Relaxed structures from a DFT study of Si on Ga's site at the P core of the 90° Shockley partial in GaP (F-43m)

They can include metastable forms and reference structures, such as a clean host or a free molecule. Learned potentials proposed many of the starting structures, and made any amorphous part.

The defect in the dipole's cell (Ga287P288Si, charge -3), relaxed in r2SCAN:
576
Lattice="18.8726 -18.9398 0.0166 21.1277 18.9398 -0.0294 0 0 15.4207" pbc="T T T"
Ga 21.854 -15.381 0.042
P 15.067 -13.033 0.043
P 21.753 -13.019 0.024
Ga 17.295 -12.236 0.036
Ga 23.945 -12.197 0.006
P 10.56 -9.871 0.038
P 17.271 -9.864 0.021
Ga 12.799 -9.06 0.017
Ga 19.501 -9.076 0.011
P 19.537 -6.71 0.002
Ga 8.266 -5.882 0.03
Ga 15.094 -5.903 0.006
P 8.178 -3.52 0.031
Ga 3.664 -2.76 0.046
Ga 30.561 -2.846 0.048
P 7.342 2.775 -0.003
Ga 29.444 3.447 0.022
Ga 36.287 3.529 0.044
P 22.686 5.921 -0.015
P 29.437 5.85 0.011
P 16.076 5.961 -0.01
Ga 18.28 6.737 -0.013
Ga 24.934 6.694 -0.012
Ga 31.687 6.664 0.022
P 18.293 9.09 -0.002
P 24.958 9.064 -0.001
Ga 13.876 9.834 0
Ga 20.508 9.872 -0.001
Ga 27.197 9.856 0.009
P 13.837 12.177 0.021
P 20.466 12.228 0.011
P 27.166 12.228 0.007
Ga 16.017 13.001 0.031
Ga 22.682 13.017 0.01
P 22.577 15.374 0.02
P 19.658 -16.179 0.058
P 34.762 -3.564 0.109
P 3.352 -0.403 0.116
P 36.715 -0.398 0.056
Ga 34.417 0.287 0.118
Ga 1.119 0.4 0.09
Ga 7.605 0.39 0.065
P 34.067 2.676 0.063
Ga 18.101 16.193 0.051
Ga 13.389 0.593 0.23
P 30.915 -0.627 0.308
Ga 11.17 0.587 1.299
P 11.771 -3.431 1.798
P 27.605 -0.463 1.788
Ga 23.409 0.397 1.824
P 10.56 2.832 1.828
P 25.051 -12.979 1.919
Ga 20.644 -12.23 1.949
P 20.609 -9.868 1.937
P 27.228 -9.852 1.902
Ga 22.821 -9.073 1.927
Ga 29.453 -9.117 1.908
P 29.446 -6.785 1.899
P 16.189 -6.7 1.946
P 22.845 -6.716 1.917
Ga 18.435 -5.916 1.931
Ga 25.063 -5.94 1.902
Ga 11.708 -5.82 1.886
P 25.147 -3.584 1.887
P 18.562 -3.549 1.928
Ga 27.363 -2.819 1.863
Ga 14.12 -2.698 1.905
Ga 20.812 -2.747 1.903
P 21.133 -0.393 1.888
Ga 16.829 0.402 1.941
P 17.044 2.768 1.915
P 23.701 2.753 1.885
Ga 25.996 3.499 1.88
Ga 6.252 3.613 1.905
Ga 19.259 3.566 1.913
Ga 12.722 3.676 1.893
P 19.36 5.929 1.917
P 26.061 5.883 1.906
P 12.769 6.002 1.912
Ga 8.377 6.75 1.871
Ga 14.982 6.73 1.917
Ga 21.586 6.717 1.916
Ga 28.321 6.661 1.943
P 14.983 9.072 1.925
P 21.614 9.08 1.928
P 28.336 9.059 1.936
Ga 17.184 9.864 1.928
Ga 23.844 9.868 1.928
P 17.143 12.217 1.94
P 23.814 12.235 1.939
Ga 19.345 13.013 1.939
Ga 26.044 13.039 1.941
Ga 21.429 16.172 1.944
P 16.332 -16.178 1.991
Ga 18.541 -15.38 1.981
P 18.43 -13.018 1.961
Ga 13.907 -12.275 1.97
P 13.906 -9.878 1.952
Ga 16.148 -9.077 1.95
Ga 9.442 -9.038 1.965
P 9.45 -6.637 1.953
Ga 31.642 -5.99 1.983
P 31.641 -3.634 2.025
P 4.831 -3.535 1.979
Si 33.738 -2.759 2.003
Ga 7.063 -2.689 2.001
P 14.635 -0.382 1.974
Ga 4.481 0.406 2.023
Ga 37.783 0.4 1.976
P 30.492 2.615 1.991
P 4.086 2.762 1.952
Ga 32.847 3.377 1.979
P 32.796 5.807 1.95
P 19.234 15.365 1.951
P 21.145 18.532 1.956
P 33.405 -0.554 2.077
P 6.762 -0.331 2.123
Ga 29.828 0.293 2.091
P 11.319 -0.35 3.526
Ga 26.584 0.354 3.705
Ga 26.119 -9.107 3.833
P 26.117 -6.77 3.827
P 12.81 -6.638 3.845
Ga 28.339 -6.075 3.822
Ga 21.762 -5.918 3.842
P 28.356 -3.763 3.764
P 21.875 -3.558 3.83
Ga 24.103 -2.771 3.81
Ga 10.756 -2.644 3.779
P 24.365 -0.414 3.798
Ga 20.073 0.406 3.844
P 27.075 2.694 3.832
P 13.748 2.769 3.809
P 20.349 2.765 3.834
Ga 15.955 3.555 3.838
Ga 22.599 3.553 3.82
Ga 9.487 3.658 3.775
P 16.047 5.917 3.845
P 22.699 5.922 3.836
P 9.474 5.996 3.791
Ga 18.258 6.712 3.846
Ga 24.947 6.702 3.834
Ga 11.678 6.751 3.837
P 11.668 9.082 3.835
P 24.979 9.081 3.849
P 19.655 -16.179 3.91
Ga 21.857 -15.383 3.896
P 15.075 -13.033 3.895
P 21.749 -13.024 3.877
Ga 17.3 -12.237 3.887
Ga 23.951 -12.23 3.86
P 10.558 -9.877 3.887
P 17.275 -9.868 3.874
P 23.91 -9.877 3.851
Ga 19.502 -9.08 3.864
Ga 12.79 -9.037 3.87
P 19.538 -6.716 3.854
Ga 15.075 -5.877 3.871
Ga 8.339 -5.78 3.888
P 34.788 -3.569 3.86
P 15.173 -3.504 3.874
P 8.361 -3.365 3.894
Ga 3.634 -2.766 3.896
Ga 17.464 -2.738 3.855
P 3.317 -0.406 3.898
P 17.818 -0.388 3.902
P 36.809 -0.4 3.941
Ga 34.556 0.304 3.902
Ga 1.083 0.398 3.904
Ga 13.53 0.389 3.884
P 34.09 2.677 3.887
P 7.292 2.886 3.852
Ga 29.418 3.439 3.912
Ga 36.298 3.534 3.882
P 29.428 5.843 3.889
Ga 31.684 6.657 3.872
P 18.278 9.073 3.856
Ga 13.883 9.827 3.856
Ga 20.494 9.863 3.856
Ga 27.223 9.891 3.86
P 13.855 12.16 3.878
P 20.452 12.222 3.868
P 27.222 12.283 3.861
Ga 16.028 12.998 3.86
Ga 22.668 13.012 3.865
P 22.553 15.37 3.874
Ga 18.126 16.19 3.869
Ga 30.483 -2.884 3.969
Ga 7.746 0.581 4.119
P 29.901 -0.591 4.356
Ga 9.961 0.579 5.176
P 27.858 -0.615 5.419
P 25.14 -3.605 5.731
Ga 27.365 -2.915 5.683
Ga 23.359 0.409 5.738
P 10.532 2.826 5.685
Ga 25.962 3.534 5.739
Ga 12.732 3.585 5.744
Ga 8.375 6.733 5.733
Ga 18.531 -15.384 5.839
P 18.425 -13.02 5.819
P 25.044 -12.984 5.8
Ga 13.944 -12.23 5.818
Ga 20.641 -12.234 5.806
P 20.605 -9.871 5.793
P 27.22 -9.866 5.761
P 13.924 -9.849 5.796
Ga 16.162 -9.067 5.799
Ga 22.818 -9.077 5.776
Ga 29.435 -9.113 5.778
Ga 9.443 -9.045 5.815
P 29.421 -6.785 5.772
P 16.2 -6.699 5.786
P 22.841 -6.722 5.768
P 9.449 -6.644 5.814
Ga 25.06 -5.957 5.755
Ga 31.625 -6.017 5.817
Ga 18.443 -5.916 5.781
Ga 11.705 -5.824 5.792
P 31.577 -3.696 5.849
P 4.805 -3.56 5.812
P 18.569 -3.554 5.771
P 11.758 -3.43 5.787
Ga 20.816 -2.754 5.761
Ga 7.022 -2.703 5.803
Ga 14.079 -2.677 5.824
Ga 33.682 -2.745 5.835
P 21.128 -0.4 5.766
P 33.457 -0.4 5.827
Ga 16.678 0.409 5.824
P 30.686 2.711 5.838
P 4.073 2.763 5.811
P 17.024 2.764 5.771
P 23.682 2.763 5.754
Ga 32.944 3.505 5.818
Ga 6.25 3.608 5.801
Ga 19.253 3.554 5.761
P 12.758 5.939 5.752
P 19.356 5.921 5.77
P 26.049 5.907 5.768
P 32.847 5.89 5.799
Ga 14.965 6.715 5.773
Ga 21.585 6.708 5.765
Ga 28.311 6.679 5.8
P 14.975 9.064 5.786
P 21.61 9.072 5.779
P 28.332 9.07 5.792
Ga 17.174 9.874 5.78
Ga 23.84 9.856 5.778
P 17.131 12.232 5.795
P 23.803 12.221 5.787
Ga 19.337 13.021 5.797
Ga 26.03 13.021 5.784
P 19.215 15.374 5.807
Ga 21.419 16.177 5.804
P 21.192 18.542 5.836
P 16.318 -16.179 5.853
P 6.497 -0.386 5.873
P 14.384 -0.323 5.94
Ga 4.31 0.394 5.853
Ga 37.818 0.403 5.879
Ga 31.193 0.387 6.02
P 9.805 -0.375 7.381
Ga 26.856 0.358 7.484
Ga 10.402 -2.67 7.628
P 24.524 -0.41 7.586
P 27.122 2.715 7.631
Ga 9.5 3.63 7.628
P 21.751 -13.021 7.734
Ga 17.298 -12.231 7.747
Ga 23.943 -12.199 7.716
P 10.561 -9.874 7.746
P 17.274 -9.86 7.731
P 23.909 -9.854 7.707
Ga 12.8 -9.061 7.727
Ga 19.502 -9.074 7.721
Ga 26.122 -9.092 7.688
P 26.124 -6.753 7.687
P 12.838 -6.678 7.7
P 19.539 -6.708 7.712
Ga 28.335 -6.005 7.695
Ga 8.265 -5.883 7.741
Ga 15.095 -5.903 7.717
Ga 21.768 -5.915 7.698
P 28.359 -3.68 7.656
P 21.892 -3.551 7.685
P 8.177 -3.52 7.743
P 15.222 -3.541 7.707
Ga 17.49 -2.754 7.703
Ga 24.13 -2.755 7.659
P 17.825 -0.403 7.702
Ga 20.056 0.408 7.681
P 7.342 2.774 7.708
P 20.335 2.766 7.692
P 13.819 2.891 7.697
Ga 29.446 3.447 7.738
Ga 16.009 3.62 7.699
Ga 22.584 3.558 7.682
P 22.686 5.922 7.697
P 29.438 5.85 7.723
P 9.468 5.97 7.656
P 16.075 5.963 7.701
Ga 11.678 6.722 7.677
Ga 18.278 6.744 7.698
Ga 24.933 6.694 7.7
Ga 31.69 6.66 7.732
P 11.67 9.057 7.679
P 18.288 9.099 7.708
P 24.957 9.065 7.711
Ga 13.873 9.844 7.713
Ga 20.503 9.876 7.708
Ga 27.196 9.857 7.721
P 13.837 12.184 7.741
P 20.459 12.233 7.721
P 27.165 12.229 7.718
Ga 16.018 13.023 7.724
Ga 22.676 13.019 7.719
P 22.566 15.376 7.727
Ga 18.094 16.184 7.74
P 19.655 -16.18 7.768
Ga 21.851 -15.383 7.753
P 15.072 -13.024 7.753
P 34.79 -3.573 7.754
Ga 30.535 -2.873 7.777
Ga 3.656 -2.761 7.755
P 3.349 -0.403 7.825
P 36.7 -0.402 7.772
Ga 1.116 0.398 7.802
Ga 7.604 0.389 7.776
P 34.073 2.703 7.761
Ga 36.29 3.541 7.753
Ga 34.399 0.314 7.866
Ga 13.389 0.593 7.941
P 30.924 -0.654 8.018
Ga 11.169 0.588 9.009
P 11.771 -3.432 9.508
P 27.623 -0.468 9.498
Ga 23.411 0.396 9.535
P 10.56 2.833 9.539
P 25.047 -12.984 9.629
P 20.608 -9.868 9.647
P 27.22 -9.861 9.612
Ga 22.821 -9.073 9.637
Ga 29.442 -9.127 9.619
P 29.431 -6.802 9.61
P 22.844 -6.717 9.627
Ga 18.437 -5.915 9.641
Ga 25.061 -5.941 9.612
Ga 11.708 -5.821 9.596
P 25.144 -3.585 9.597
P 18.566 -3.548 9.638
Ga 27.361 -2.823 9.574
Ga 14.12 -2.697 9.615
Ga 20.817 -2.748 9.613
P 21.136 -0.394 9.598
P 17.044 2.768 9.626
P 23.703 2.753 9.595
Ga 25.997 3.498 9.591
Ga 6.249 3.609 9.616
Ga 19.258 3.569 9.623
Ga 12.722 3.677 9.603
P 19.358 5.934 9.628
P 26.062 5.883 9.616
P 12.769 6.002 9.623
Ga 8.373 6.743 9.581
Ga 14.981 6.735 9.628
Ga 21.584 6.72 9.627
P 14.982 9.075 9.636
P 21.61 9.084 9.638
P 28.337 9.059 9.646
Ga 17.179 9.881 9.638
Ga 23.841 9.871 9.639
P 23.809 12.237 9.649
Ga 19.334 13.021 9.649
P 16.327 -16.179 9.702
Ga 18.535 -15.381 9.691
P 18.43 -13.017 9.672
Ga 13.909 -12.27 9.681
Ga 20.643 -12.231 9.659
P 13.908 -9.874 9.662
Ga 16.15 -9.075 9.661
Ga 9.444 -9.04 9.674
P 16.191 -6.698 9.656
P 9.45 -6.639 9.663
Ga 31.616 -5.978 9.697
P 31.577 -3.654 9.732
P 4.824 -3.535 9.689
Ga 7.058 -2.69 9.712
Ga 33.719 -2.701 9.707
P 14.635 -0.382 9.684
Ga 4.479 0.404 9.733
Ga 16.829 0.403 9.652
Ga 37.776 0.394 9.687
P 30.501 2.614 9.699
P 4.083 2.76 9.662
Ga 32.858 3.376 9.691
P 32.799 5.809 9.661
Ga 28.322 6.661 9.654
P 17.131 12.232 9.65
Ga 26.04 13.039 9.651
P 19.222 15.371 9.66
Ga 21.416 16.17 9.654
P 21.141 18.531 9.666
P 33.323 -0.415 9.797
P 6.761 -0.331 9.833
Ga 29.859 0.286 9.808
P 11.319 -0.35 11.236
Ga 26.593 0.351 11.41
Ga 26.115 -9.11 11.543
P 26.111 -6.775 11.539
Ga 28.331 -6.078 11.529
P 28.327 -3.768 11.49
P 21.879 -3.558 11.542
Ga 24.109 -2.771 11.524
Ga 10.755 -2.644 11.488
P 24.372 -0.415 11.507
P 27.079 2.693 11.541
P 13.748 2.769 11.519
P 20.349 2.766 11.543
Ga 15.954 3.556 11.548
Ga 22.599 3.553 11.529
Ga 9.487 3.658 11.485
P 22.699 5.923 11.545
P 9.474 5.995 11.501
Ga 24.947 6.703 11.543
Ga 11.678 6.752 11.548
P 11.668 9.082 11.545
P 19.653 -16.18 11.62
Ga 21.855 -15.384 11.607
P 15.081 -13.022 11.606
P 21.748 -13.025 11.588
Ga 17.304 -12.23 11.597
Ga 23.95 -12.232 11.57
P 10.56 -9.877 11.599
P 17.278 -9.863 11.584
P 23.907 -9.88 11.562
Ga 19.504 -9.077 11.574
Ga 12.791 -9.036 11.581
P 19.54 -6.714 11.565
P 12.811 -6.638 11.556
Ga 15.076 -5.876 11.581
Ga 21.764 -5.917 11.553
Ga 8.338 -5.78 11.598
P 34.816 -3.575 11.629
P 15.175 -3.504 11.584
P 8.36 -3.366 11.603
Ga 3.627 -2.767 11.608
Ga 17.466 -2.737 11.564
P 3.316 -0.407 11.609
P 17.819 -0.388 11.611
P 36.801 -0.406 11.65
Ga 34.552 0.34 11.578
Ga 1.082 0.396 11.611
Ga 13.529 0.389 11.594
Ga 20.073 0.406 11.553
P 34.098 2.71 11.615
P 7.292 2.885 11.562
Ga 29.423 3.438 11.617
Ga 36.303 3.548 11.595
P 29.43 5.842 11.599
P 16.046 5.919 11.555
Ga 18.255 6.719 11.557
Ga 31.687 6.656 11.582
P 18.274 9.082 11.567
P 24.979 9.082 11.558
Ga 13.882 9.836 11.565
Ga 20.49 9.868 11.567
Ga 27.222 9.892 11.569
P 13.858 12.167 11.582
P 20.446 12.227 11.579
P 27.22 12.283 11.571
Ga 16.032 13.023 11.586
Ga 22.662 13.014 11.576
P 22.543 15.372 11.587
Ga 18.121 16.179 11.601
Ga 30.46 -2.906 11.658
Ga 7.745 0.581 11.829
P 29.907 -0.604 12.069
Ga 9.961 0.579 12.886
P 27.86 -0.613 13.133
Ga 27.363 -2.909 13.408
Ga 23.36 0.409 13.446
P 10.532 2.827 13.396
Ga 25.963 3.534 13.446
Ga 8.376 6.734 13.443
P 18.426 -13.019 13.529
P 25.044 -12.984 13.511
Ga 13.945 -12.228 13.529
Ga 20.641 -12.233 13.517
P 20.605 -9.87 13.504
P 27.22 -9.865 13.472
P 13.924 -9.848 13.508
Ga 16.162 -9.066 13.51
Ga 22.818 -9.077 13.488
Ga 29.435 -9.112 13.486
Ga 9.443 -9.044 13.525
P 29.422 -6.784 13.481
P 16.201 -6.698 13.497
P 22.841 -6.721 13.481
P 9.449 -6.643 13.523
Ga 25.061 -5.956 13.467
Ga 31.625 -6.015 13.516
Ga 18.443 -5.916 13.492
Ga 11.705 -5.823 13.502
P 31.578 -3.693 13.549
P 4.805 -3.56 13.521
P 18.57 -3.554 13.482
P 25.139 -3.604 13.452
P 11.758 -3.429 13.497
Ga 20.816 -2.753 13.471
Ga 7.022 -2.703 13.513
Ga 14.079 -2.677 13.534
Ga 33.684 -2.745 13.536
P 21.129 -0.4 13.475
P 33.465 -0.399 13.514
Ga 16.678 0.409 13.534
P 30.689 2.712 13.546
P 4.073 2.763 13.521
P 17.024 2.763 13.48
P 23.683 2.763 13.463
Ga 32.945 3.509 13.536
Ga 6.25 3.608 13.511
Ga 12.732 3.585 13.455
Ga 19.253 3.554 13.469
P 12.758 5.94 13.463
P 19.357 5.921 13.478
P 26.05 5.907 13.477
P 32.847 5.894 13.518
Ga 14.965 6.715 13.483
Ga 21.585 6.708 13.474
Ga 28.311 6.679 13.508
P 14.975 9.063 13.493
P 21.61 9.072 13.487
P 28.332 9.07 13.501
Ga 17.174 9.874 13.499
Ga 23.84 9.856 13.488
P 17.131 12.232 13.517
P 23.803 12.221 13.496
Ga 19.337 13.02 13.514
Ga 26.03 13.021 13.494
P 19.216 15.373 13.539
Ga 21.419 16.177 13.528
P 21.196 18.542 13.547
P 16.319 -16.178 13.564
Ga 18.532 -15.384 13.551
P 6.497 -0.386 13.584
Ga 4.31 0.394 13.563
Ga 37.823 0.404 13.57
P 14.384 -0.323 13.65
Ga 31.205 0.389 13.717
P 9.805 -0.375 15.091
Ga 26.854 0.36 15.186
Ga 10.403 -2.67 15.338
P 24.521 -0.408 15.297
P 27.121 2.717 15.341
Ga 9.501 3.631 15.338
P 23.912 -9.852 15.418
Ga 26.126 -9.088 15.399
P 12.837 -6.678 15.411
P 26.131 -6.747 15.398
Ga 28.342 -5.999 15.402
Ga 21.766 -5.915 15.41
P 28.383 -3.672 15.379
P 21.888 -3.551 15.398
P 15.221 -3.541 15.417
Ga 17.489 -2.754 15.413
Ga 24.124 -2.754 15.374
P 17.825 -0.403 15.411
Ga 20.056 0.408 15.389
P 20.336 2.765 15.401
P 13.819 2.891 15.408
Ga 16.009 3.618 15.409
Ga 22.585 3.558 15.391
P 9.468 5.971 15.366
Ga 11.678 6.722 15.387
P 11.67 9.058 15.388
